{"formula": "MnEu₂Si₂O₇", "sg": "P-42₁m", "xc": "r²SCAN+U", "Curie transition temperature [K]": 7.7, "mean-field ordering temperature [K]": 12, "paramagnetic Curie temperature θ_p [K]": -10, "magnon bandwidth W [meV]": 2.0, "magnon stiffness [meV Å²]": 3.6, "exchange stiffness [pJ/m]": 0.08}
{"formula": "Ba4MnTa3O12", "sg": "Im-3m", "xc": "r2SCAN", "Curie transition temperature [K]": 204, "mean-field ordering temperature [K]": 237, "paramagnetic Curie temperature θ_p [K]": 237, "magnon stiffness [meV Å²]": 399, "exchange stiffness [pJ/m]": 2.3}
{"formula": "NbOsCsO₆", "sg": "Imma", "xc": "r2SCAN", "Curie transition temperature [K]": 56}
{"formula": "Ga₄Zr₃Y₂", "sg": "P2₁/c", "xc": "r2SCAN", "Curie transition temperature [K]": 180, "mean-field ordering temperature [K]": 269, "paramagnetic Curie temperature θ_p [K]": 239, "magnon stiffness [meV Å²]": 591, "exchange stiffness [pJ/m]": 2.7}
{"formula": "Sc₄TeSe", "sg": "P2₁/m", "xc": "r2SCAN", "Curie transition temperature [K]": 89, "mean-field ordering temperature [K]": 282, "paramagnetic Curie temperature θ_p [K]": 282}
{"formula": "ZnAuNi₆N₂", "sg": "Fm-3m", "xc": "r2SCAN", "Curie transition temperature [K]": 5.1, "mean-field ordering temperature [K]": 5.4, "paramagnetic Curie temperature θ_p [K]": 5.4, "magnon bandwidth W [meV]": 55}
{"formula": "FeCu₂Ba₂O₆", "sg": "C2/m", "xc": "r2SCAN", "Curie transition temperature [K]": 282, "mean-field ordering temperature [K]": 350, "paramagnetic Curie temperature θ_p [K]": 350, "magnon bandwidth W [meV]": 127, "magnon stiffness [meV Å²]": 596, "exchange stiffness [pJ/m]": 3.1}
{"formula": "CoNiLa₂O₆", "sg": "P2₁/c", "xc": "r2SCAN", "Curie transition temperature [K]": 263, "mean-field ordering temperature [K]": 411, "paramagnetic Curie temperature θ_p [K]": 391, "magnon bandwidth W [meV]": 325, "magnon stiffness [meV Å²]": 219, "exchange stiffness [pJ/m]": 2.3}
{"formula": "Fe₄NiMgO₈", "sg": "R3m", "xc": "r2SCAN", "Curie transition temperature [K]": 413, "magnon stiffness [meV Å²]": 163, "exchange stiffness [pJ/m]": 5.3}
{"formula": "Sr3InTi2O9", "sg": "P-3m1", "xc": "r2SCAN", "Curie transition temperature [K]": 65, "magnon stiffness [meV Å²]": 297, "exchange stiffness [pJ/m]": 0.60}
{"formula": "Ir₂Eu", "sg": "Fd-3m", "xc": "r²SCAN+U", "Curie transition temperature [K]": 291, "mean-field ordering temperature [K]": 315, "paramagnetic Curie temperature θ_p [K]": 315}
{"formula": "RhCa₂O₄", "sg": "Pbam", "xc": "r2SCAN", "Curie transition temperature [K]": 38, "magnon bandwidth W [meV]": 295, "magnon stiffness [meV Å²]": 32, "exchange stiffness [pJ/m]": 0.15}
{"formula": "V3CrIr4", "sg": "Cmmm", "xc": "r2SCAN", "Curie transition temperature [K]": 394}
{"formula": "Ni₃CrCa₂P₄", "sg": "P-4m2", "xc": "r2SCAN", "Curie transition temperature [K]": 336, "magnon stiffness [meV Å²]": 392, "exchange stiffness [pJ/m]": 2.8}
{"formula": "Cr₂W₃", "sg": "P4/mmm", "xc": "r2SCAN", "Curie transition temperature [K]": 99, "mean-field ordering temperature [K]": 106, "paramagnetic Curie temperature θ_p [K]": 106, "magnon bandwidth W [meV]": 251}
{"formula": "Sc2VNi9", "sg": "P4/mmm", "xc": "r2SCAN", "Curie transition temperature [K]": 23, "mean-field ordering temperature [K]": 32, "paramagnetic Curie temperature θ_p [K]": 31, "magnon bandwidth W [meV]": 150}
{"formula": "RuTi₃Te₆", "sg": "R-3", "xc": "r2SCAN", "Curie transition temperature [K]": 151}
{"formula": "cubic perovskite VBaO₃", "xc": "r2SCAN", "Curie transition temperature [K]": 266, "mean-field ordering temperature [K]": 656, "magnon bandwidth W [meV]": 794}
{"formula": "In₂NiBiO₆", "sg": "R3", "xc": "r2SCAN", "Curie transition temperature [K]": 96, "mean-field ordering temperature [K]": 120, "paramagnetic Curie temperature θ_p [K]": 120, "magnon bandwidth W [meV]": 68, "magnon stiffness [meV Å²]": 280, "exchange stiffness [pJ/m]": 1.1}
{"formula": "ScMn₂O₆", "sg": "P-31m", "xc": "r2SCAN", "Curie transition temperature [K]": 286, "mean-field ordering temperature [K]": 329, "paramagnetic Curie temperature θ_p [K]": 329, "magnon bandwidth W [meV]": 91, "magnon stiffness [meV Å²]": 282, "exchange stiffness [pJ/m]": 6.1}
{"formula": "MnPb₂CsBr₈", "sg": "P-1", "xc": "r2SCAN", "Curie transition temperature [K]": 167, "magnon stiffness [meV Å²]": 162, "exchange stiffness [pJ/m]": 0.66}
{"formula": "Ag3PdF8", "sg": "C222", "xc": "r2SCAN", "Curie transition temperature [K]": 22, "mean-field ordering temperature [K]": 31, "paramagnetic Curie temperature θ_p [K]": 31, "magnon bandwidth W [meV]": 24}
{"formula": "Al₂EuSi₂O₈", "sg": "P-3", "xc": "r²SCAN+U", "Curie transition temperature [K]": 0.42, "mean-field ordering temperature [K]": 0.75, "paramagnetic Curie temperature θ_p [K]": 0.75, "magnon bandwidth W [meV]": 0.083}
{"formula": "IrInSc₂O₈", "sg": "Cmmm", "xc": "r2SCAN", "Curie transition temperature [K]": 78}
{"formula": "EuY2S4", "sg": "Pnma", "xc": "r²SCAN+U", "Curie transition temperature [K]": 2.8, "mean-field ordering temperature [K]": 10, "paramagnetic Curie temperature θ_p [K]": 10, "magnon bandwidth W [meV]": 1.5, "magnon stiffness [meV Å²]": 0.84, "exchange stiffness [pJ/m]": 0.01, "observed": "Curie-Weiss temperature = -1 K (CaFe2O4 type)"}
{"formula": "IrCoTiSi", "sg": "F-43m", "xc": "r2SCAN", "Curie transition temperature [K]": 241, "mean-field ordering temperature [K]": 277, "paramagnetic Curie temperature θ_p [K]": 277, "magnon bandwidth W [meV]": 84, "magnon stiffness [meV Å²]": 300, "exchange stiffness [pJ/m]": 4.6}
{"formula": "Ba2HfIrO6", "sg": "Fm-3m", "xc": "r2SCAN", "Curie transition temperature [K]": 225, "magnon stiffness [meV Å²]": 587, "exchange stiffness [pJ/m]": 1.7}
{"formula": "Ac3CuMn2O9", "sg": "P-3m1", "xc": "r2SCAN", "Curie transition temperature [K]": 97, "mean-field ordering temperature [K]": 110, "paramagnetic Curie temperature θ_p [K]": 110, "magnon bandwidth W [meV]": 33}
{"formula": "Cr2MoF8", "sg": "C2/m", "xc": "r2SCAN", "Curie transition temperature [K]": 158, "mean-field ordering temperature [K]": 284, "paramagnetic Curie temperature θ_p [K]": 85, "magnon bandwidth W [meV]": 87, "magnon stiffness [meV Å²]": 209, "exchange stiffness [pJ/m]": 2.4}
{"formula": "PdRh₉Cr₂", "sg": "P4/mmm", "xc": "r2SCAN", "Curie transition temperature [K]": 665, "mean-field ordering temperature [K]": 841, "paramagnetic Curie temperature θ_p [K]": 841, "magnon bandwidth W [meV]": 273}
{"formula": "BiZrY", "sg": "P4/nmm", "xc": "r2SCAN", "Curie transition temperature [K]": 53, "paramagnetic Curie temperature θ_p [K]": 77}
{"formula": "Nb3CrGa2C2", "sg": "P3m1", "xc": "r2SCAN", "Curie transition temperature [K]": 224, "mean-field ordering temperature [K]": 589, "paramagnetic Curie temperature θ_p [K]": 589, "magnon stiffness [meV Å²]": 78, "exchange stiffness [pJ/m]": 0.63}